Computed values

At the DFT-PBE level, SnSi2CGe2 (Imm2) (+2.4% biaxial strain in the (001) plane) shows a density of states N(E) averaged over approximately E_F ± 0.2 eV of 0.212 states/eV per atom.
According to DFT-PBE, TiWSi4 (F222) (-0.8% biaxial strain in the (001) plane) has a density of states N(E) averaged over approximately E_F ± 0.2 eV of 0.319 states/eV per atom, an E(ε) − E(0) of 1.679 meV atom⁻¹ and an average in-plane stress (σ_xx + σ_yy)/2 (tensile > 0) of -2.408 GPa.
At the DFT-PBEsol level, AgSn (Pm-3m) shows a density of states N(E) averaged over approximately E_F ± 0.2 eV of 0.354 states/eV per atom and an average electron speed at the Fermi level of 12.19 10⁵ m/s.
At the DFT-PBEsol level, Ni2NF (P-4m2) (remark: doubtful) shows a density of states N(E) averaged over approximately E_F ± 0.2 eV of 0.347 states/eV per atom.
At the DFT (LDA) level, Mn6AlSi (Pm-3) shows a density of states N(E) averaged over approximately E_F ± 0.2 eV of 1.496 states/eV per atom, a spin polarisation near the Fermi level of 23.35 % and a highest spin moment of any atom of 0.337 Bohr magnetons.
At the DFT-PBE level, ordered NiGa0.5Al0.5 (P4/mmm) (-2% biaxial strain in the (110) plane) shows a density of states N(E) averaged over approximately E_F ± 0.2 eV of 0.427 states/eV per atom, an average electron speed at the Fermi level of 6.814 10⁵ m/s, an E(ε) − E(0) of 4.176 meV atom⁻¹ and an average in-plane stress (σ_xx + σ_yy)/2 (tensile > 0) of -2.441 GPa.
According to DFT-PBE, TiRh (P4/mmm) (-3% biaxial strain in the (110) plane, other dimensions held) has a density of states N(E) averaged over approximately E_F ± 0.2 eV of 1.204 states/eV per atom, an average electron speed at the Fermi level of 3.694 10⁵ m/s, an E(ε) − E(0) of 40.14 meV atom⁻¹ and an average in-plane stress (σ_xx + σ_yy)/2 (tensile > 0) of -14.75 GPa.
According to PBE+D3, AuGaTe2 (R-3m) (at 2 GPa) has a density of states N(E) averaged over approximately E_F ± 0.2 eV of 0.478 states/eV per atom and an average electron speed at the Fermi level of 8.750 10⁵ m/s.
At the DFT-PBEsol level, CSn9 (I-4) shows a density of states N(E) averaged over approximately E_F ± 0.2 eV of 0.040 states/eV per atom.
At the r2SCAN+D4 level, InAlTe3 (Cm) shows a density of states N(E) averaged over approximately E_F ± 0.2 eV of 0.215 states/eV per atom.
According to revPBE, IrPt2NiSi2 (R-3m) (at 8 GPa) has a density of states N(E) averaged over approximately E_F ± 0.2 eV of 0.655 states/eV per atom.
According to DFT-PBE, NaNbO2 (R-3m) has a density of states N(E) averaged over approximately E_F ± 0.2 eV of 0.356 states/eV per atom and a relative energy vs. the P3m1 polymorph of -373.9 meV atom⁻¹.
According to DFT (LDA), MoGeSi (I4mm) (+3% biaxial strain in the (001) plane, other dimensions held) (remark: doubtful) has a density of states N(E) averaged over approximately E_F ± 0.2 eV of 0.152 states/eV per atom.
At the rSCAN level, L12 TiZn3 (Pm-3m) shows a density of states N(E) averaged over approximately E_F ± 0.2 eV of 0.768 states/eV per atom and an average electron speed at the Fermi level of 3.760 10⁵ m/s.
According to PBE+D3(BJ), HfReS2Se2 (P-6m2) (+2.4% biaxial strain in the (0001) plane) has a density of states N(E) averaged over approximately E_F ± 0.2 eV of 0.403 states/eV per atom.
According to DFT-PBEsol, BiRuO3 (R3c) (-1.5% uniaxial strain along [0001]) has a density of states N(E) averaged over approximately E_F ± 0.2 eV of 0.596 states/eV per atom, an E(ε) − E(0) of 1.540 meV atom⁻¹ and a σ (uniaxial, tension positive) of -2.668 GPa.
At the revTPSS level, MoSiC2 (P3m1) shows a density of states N(E) averaged over approximately E_F ± 0.2 eV of 0.416 states/eV per atom.
At the DFT-PBEsol level, a sheet of ZrSnSe4 (+1.2% uniaxial strain in its plane, at right angles to a shortest lattice vector) shows a density of states N(E) averaged over approximately E_F ± 0.2 eV of 0.196 states/eV per atom, an E(ε) − E(0) of 0.835 meV atom⁻¹ and a σ_2D (uniaxial, tensile positive) of 0.601 N/m.
At the DFT-PBEsol level, ordered W0.25Mo0.75 (P2/m) (+1.2% uniaxial strain along [001]) shows a density of states N(E) averaged over approximately E_F ± 0.2 eV of 0.569 states/eV per atom, an average electron speed at the Fermi level of 7.131 10⁵ m/s and a σ (uniaxial, tension positive) of 4.128 GPa.
According to DFT-PBEsol, TaSiAs (P4/nmm) (+0.5% biaxial strain in the (001) plane) has a density of states N(E) averaged over approximately E_F ± 0.2 eV of 0.258 states/eV per atom, an E(ε) − E(0) of 0.860 meV atom⁻¹ and an average in-plane stress (σ_xx + σ_yy)/2 (tensile > 0) of 1.781 GPa.
According to PW91, TiPdGe (P-62m) (-1.5% biaxial strain in the (0001) plane) has a density of states N(E) averaged over approximately E_F ± 0.2 eV of 0.556 states/eV per atom.
According to DFT-PBE, FeCoB2 (P21/m) has a density of states N(E) averaged over approximately E_F ± 0.2 eV of 0.646 states/eV per atom, a spin polarisation near the Fermi level of -69.18 % and a highest spin moment of any atom of 0.984 Bohr magnetons.
At the r2SCAN+SOC level, TaMoW2 (P2/m) shows a density of states N(E) averaged over approximately E_F ± 0.2 eV of 0.344 states/eV per atom and an average electron speed at the Fermi level of 7.479 10⁵ m/s.
At the PBE+D3(BJ) level, AuO2 (Cmcm) shows a density of states N(E) averaged over approximately E_F ± 0.2 eV of 0.776 states/eV per atom, a G_H of 22.69 GPa, a Young's modulus E in the Hill approximation of 56.53 GPa and a Poisson's ratio (Voigt–Reuss–Hill average) of 0.245.